Calculated properties

ZnEt2 adsorbed on amorphous HfO2 with 6.7 OH per nm², undissociated, 0.84 molecules/nm² | RPBE-D3//r2SCAN+rVV10 (remark: not checked against measurements; one small patch, and a learned potential made the glass) | adsorption energy (negative if bound) -0.91 eV
scission of chemisorbed HCHO into adsorbed HCO and adsorbed H on CsCl-type RuSi(110) with Ru/Si termination | RPBE//rev-vdW-DF2 (remark: not checked against measurements) | reaction energy at infinite separation of the adsorbed species 0.20 eV
hcp Ru(0001) / 1 atomic plane of bcc Mo(110) / hcp Ru(0001) junction, layers named in order from the bottom, domain matching 15:14:15 in surface cells, strain within 1.8%, close-packed rows offset in azimuth by 11° then 11° relative to the preceding layer | r²SCAN (remark: an idealized interface; a layer is distorted or partly rebuilt) | interlayer spacing at the Mo/top Ru interface 2.22 angstrom | smallest Mo–Ru nearest-neighbor distance at the interface with the upper Ru 2.66 angstrom
second transition state in the aqueous cleavage of the Si-O bond of Si(OH)F2-OSiH3 (a cluster model of SiO2) by H2O2 (keeping its O-O bond), 3 further explicit waters, etchant at 1 mol/L, associative path; at this point: H transfer | ωB97M-V/SMD//B3LYP-D4 | Si–O(leaving group) Wiberg bond index 0.43 | central Si atomic charge (IAO) 1.97 e | IAO atomic charge on the departing O atom -0.90 e